monoclinic ZnCdO2 (space group Cm) by r2SCAN → Voigt–Reuss–Hill shear modulus 26.60 GPa, Hill Young's modulus EH 74.58 GPa, excess enthalpy over a mechanical mixture of P63mc ZnO and P63mc CdO 6.383 meV atom⁻¹, polycrystalline Poisson's ratio ν (Hill average) 0.402, longitudinal acoustic velocity (polycrystalline average) 5.075 km s⁻¹, transverse wave speed cT in a polycrystalline solid 2.056 km s⁻¹
monoclinic Sr5Ca2 (space group C2/m) by PET-OMAD-S (machine-learned potential) → lowest q = 0 optical phonon frequency ν_opt (minus sign if imaginary) 48.56 1/cm
(010) monoclinic Ti3VC2N2 surface (space group Cm), 4.5 Å slab by r2SCAN → WF 3.75 eV
filled skutterudite LaOs4As12, neutral As_Os defect, 34-atom host supercell by r2SCAN → N(E) within ~0.4 eV of EF 0.173 states/eV per atom
(111) cubic RhNi3 surface (space group Pm-3m), 8.2 Å slab by r2SCAN → net spin moment 0.91 μ_B/atom
Sc6GeSe2S3 (space group C2/m) by PBEsol (remark: without LO-TO splitting) → highest Γ-point phonon frequency 325 1/cm
Ba4ZrRu3O12 (space group R-3m) by PBEsol → net spin moment 0.16 μ_B/atom
cubic Ta3V5Mo4Os4 (space group P-43m) by revTPSS (remark: doubtful: it includes the strain energy of another functional's geometry) → formation energy -0.30 eV/atom
monoclinic Ba5Sr5Mg2 (space group C2/m), neutral V_Sr defect (12-fold site), 36-atom host supercell by HSE06 → N(E) within ~0.4 eV of EF 1.163 states/eV per atom
(110) tetragonal Hf3Au5 surface (space group P4/mmm), 9.9 Å slab by r2SCAN → WF 4.45 eV
monoclinic La3Y2ScO9 (space group Cm), Zr_Y defect (site 2 of 2), 1/4 substitution by r2SCAN → computed largest gap near EF 3.373 eV, computed HOMO-LUMO gap 0.598 eV
(001) orthorhombic MgB2C2 surface (space group Pnnm), 9.7 Å slab by HSE06 → ⟨dNN⟩ 1.646 Å, film thickness t from the outermost nuclear positions 8.953 Å, minimum nearest-neighbour distance 1.397 Å
LaRhSn3 (space group I4mm), neutral Sn vacancy (9-fold site), 25-atom cell by r2SCAN+SOC → N(E) within ~0.4 eV of EF 0.379 states/eV per atom
triclinic Pb7SSe2Te4 (space group P1), As_Te defect (site 4 of 4), 1/8 substitution by HSE06 → computed largest gap near EF 0.567 eV, computed HOMO-LUMO gap 0.000 eV
triclinic Zn4As5P3 (space group P1) by HSE06 (remark: doubtful: it includes the strain energy of another functional's geometry) → formation energy -0.25 eV/atom
monoclinic K2BF6 (space group Cm) by HSE06 → computed band-gap energy 0.00 eV
rhombohedral GaAl7As4Sb4 (space group R3), neutral Ga_As defect (next to 3 Al and 1 Ga), relative to the pure elements, supercell of 32 atoms by r2SCAN → formation energy 1.67 eV
BaPdS2, (110) film, about 11 Å thick, with Ca for the outermost Ba by HSE06 → computed band-gap energy 1.58 eV
Ni3In (space group P63/mmc) by r2SCAN+rVV10 → N(E) within ~0.4 eV of EF 0.840 states/eV per atom, spin polarization around the Fermi energy -42.46 %, largest local spin magnetic moment μ_spin 0.302 Bohr magnetons
chalcopyrite CdSnAs2, Cu_Cd defect, 1/8 substitution by HSE06 (remark: doubtful: it includes the strain energy of another functional's geometry) → substitution energy 1.09 eV
Ca2LaZn2Ga2 (space group R-3m), (11-20) surface, 6.6 Å film by PBEsol → N(E) within ~0.2 eV of EF 0.884 states/eV per atom
monoclinic NiNb2S4Se2 (space group C2/m) by r2SCAN → N(E) within ~0.2 eV of EF 0.180 states/eV per atom
(111) cubic RuIr3 surface (space group Pm-3m), 6.6 Å slab by PET-MAD-S 1.6 (machine-learned potential) → surface formation energy 2.55 J m-2
BaSrS2O8 (space group P-3m1) by HSE06 → computed largest gap near EF 6.800 eV, computed HOMO-LUMO gap 6.800 eV